| Crystal | Space group | Functional | Magnetic moment per atom [μB/atom] |
|---|---|---|---|
| hexagonal NiPtFe4 | P6/mmm | PBEsol | 1.38 |